{"compound": "w-aluminum nitride", "system": "Ge-Y pair (Ge_Al–Y_Al), charge 0, spin 1/2, about C1 symmetry, nucleus: N with 3 Al at 1.87 to 1.91 Å and 1 Ge at 1.96 Å, 1.96 Å from the atom with the most spin", "method": "PBEsol on HSE06 geometries", "remark": "this charge is never the stable one", "isotropic ¹⁴N hyperfine coupling a [MHz]": 57.2, "axial ¹⁴N hyperfine coupling b (A∥ = a + 2b) [MHz]": 4.16, "quadrupole coupling eQVzz/h of ¹⁴N [MHz]": 1.62, "net spin on the atom (in its Voronoi cell) [electrons]": 0.105}